{"compound": "InGa3SbAs3", "space_group": "P3m1", "method": "HSE", "calculated bandgap energy [eV]": 0.3}
{"compound": "Pt7In3", "space_group": "No. 12", "system": "uniaxial strain ε = +1.6% along [010]", "method": "r²SCAN", "lattice parameter a [Å]": 14.47, "unit cell dimension b [Å]": 4.147, "c [Å]": 5.695, "D_calc [g/cc]": 17.09, "mean NN distance [Å]": 2.791, "d_min(In–first shell) [Å]": 2.744}
{"compound": "Ge5Si8C", "space_group": "R3m", "system": "-3% biaxial strain in the (0001) plane", "method": "r²SCAN", "mean atomic volume [Å^3/atom]": 19}
{"compound": "Pt4Al", "space_group": "I4/m", "method": "EAM (force field)", "modulus of rigidity (Hill average) [GPa]": 60.94, "Young's modulus (Voigt–Reuss–Hill average) [GPa]": 169.3, "single-crystal elastic constant C11 [GPa]": 322.5, "single-crystal elastic constant C12 [GPa]": 212.1, "single-crystal elastic constant C13 [GPa]": 223.9, "single-crystal elastic constant C33 [GPa]": 314.7}
{"compound": "CH8N4O4Te", "space_group": "No. 2", "system": "+2% biaxial strain parallel to (100)", "method": "rVV10", "energy relative to the unstrained structure [meV/atom]": 0.280, "average in-plane stress (tensile positive) [GPa]": 0.182}
{"compound": "ScPt2Hg", "space_group": "No. 123", "method": "r²SCAN", "remark": "doubtful: differences from other cells or methods may come from unequal k-meshes, smearings or other settings", "modulus of rigidity (Hill average) [GPa]": 44.50, "Young's modulus (Voigt–Reuss–Hill average) [GPa]": 122.4, "single-crystal elastic constant C11 [GPa]": 203.3, "single-crystal elastic constant C12 [GPa]": 142.9, "single-crystal elastic constant C13 [GPa]": 136.6, "single-crystal elastic constant C33 [GPa]": 238.8}
{"compound": "Co2PtCu", "space_group": "P4mm", "system": "on the lattice of Co2NiCu", "method": "GGA-PBEsol", "DOS within ~0.2 eV of EF [states/eV per atom]": 0.923, "Fermi-surface average of vF [10⁵ m/s]": 3.429, "spin polarisation near the Fermi level [%]": -45.33, "max. atomic spin moment ms [μ_B]": 1.485, "orbital part of the moment on the most strongly magnetic element [μ_B]": 0.048}
{"compound": "TaIr3Ga2", "space_group": "No. 123", "system": "pressure: 5 GPa", "method": "GGA-PBEsol", "DOS within ~0.2 eV of EF [states/eV per atom]": 0.271, "modulus of rigidity (Hill average) [GPa]": 122.7, "Young's modulus (Voigt–Reuss–Hill average) [GPa]": 322.7, "single-crystal elastic constant C12 [GPa]": 166.7, "single-crystal elastic constant C13 [GPa]": 226.1, "single-crystal elastic constant C33 [GPa]": 409.3}
{"compound": "Sc2S2Te", "space_group": "Immm", "system": "-1.5% biaxial strain in the (001) plane", "method": "GGA-PBEsol", "harmonic average of the effective mass of holes over crystal directions [m_e]": 0.234, "energy relative to the unstrained structure [meV/atom]": 5.173, "average in-plane stress (tensile positive) [GPa]": -2.199}
{"compound": "BaLaFeTaO6", "space_group": "No. 82", "system": "uniaxial strain ε = -0.8% along [100]", "method": "GGA-PBEsol", "mean atomic volume [Å^3/atom]": 13}
{"compound": "Ti3VS3Se5", "space_group": "No. 156", "system": "uniaxial strain ε = -1.5% along [1-100]", "method": "rev-vdW-DF2", "mean atomic volume [Å^3/atom]": 20}
{"compound": "Si4H8N2S2", "space_group": "No. 15", "method": "rVV10", "mean atomic volume [Å^3/atom]": 14}
{"compound": "HfV", "space_group": "No. 221", "system": "moments aligned in the same direction", "method": "WC", "magnetic moment [μB/atom]": 0.7}
{"compound": "HfMnCoSn", "space_group": "No. 216", "method": "BEEF-vdW", "lowest ω_opt(Γ) (< 0 if imaginary) [cm^-1]": 164.6}
{"compound": "RuNiAl2", "space_group": "P4/mmm", "method": "HSE12", "lowest ω_opt(Γ) (< 0 if imaginary) [cm^-1]": 164.5}
{"compound": "AuZn", "space_group": "P21/m", "method": "HSE", "calculated bandgap energy [eV]": 0.0, "lab value": "AuZn (CsCl type, Pm-3m): band gap 0 eV (a metal, no gap)"}
{"compound": "Li2PdS2", "space_group": "No. 36", "method": "vdW-DF3-opt1", "harmonic average of the effective mass of holes over crystal directions [m_e]": 0.884}
{"compound": "MgRuIn", "space_group": "No. 38", "system": "-3.6% (001) biaxial strain, out-of-plane dimension fixed", "method": "HSE", "DOS within ~0.2 eV of EF [states/eV per atom]": 0.266, "energy relative to the unstrained structure [meV/atom]": 44.41, "average in-plane stress (tensile positive) [GPa]": -12.82}
{"compound": "Pt2Re2Se5Te3", "space_group": "No. 156", "method": "rev-vdW-DF2", "mean atomic volume [Å^3/atom]": 23}
{"compound": "TiTaFeIr", "space_group": "No. 216", "method": "MACE-MPA-0 (machine-learned potential)", "heat of formation [eV atom⁻¹]": -0.5}
{"compound": "MgBi2O6", "space_group": "No. 136", "system": "+2% biaxial strain parallel to (001)", "method": "rMS-RPBEl", "589 nm reflectivity [%]": 20.96, "real part of the complex refractive index at 589 nm": 2.553, "extinction coefficient at 589 nm": 0.544, "real part of the complex refractive index at 193 nm": 1.964, "extinction coefficient at 193 nm": 0.607}
{"compound": "Ti3Co5", "space_group": "No. 65", "system": "uniaxial strain ε = -0.5% along [001]", "method": "MACE-MPA-0 (machine-learned potential)", "energy relative to the unstrained structure [meV/atom]": 0.170, "uniaxial stress (tension positive) [GPa]": -0.879}
{"compound": "tetragonal SiS2", "space_group": "No. 122", "system": "shear strain of +1.2% between the [110] and [001] directions", "method": "r²SCAN", "energy relative to the unstrained structure [meV/atom]": 0.365, "shearing stress (τ) [GPa]": 0.434}
{"compound": "PbMgS2", "space_group": "No. 122", "method": "GGA-PBEsol", "average electron effective mass [m_e]": 0.48}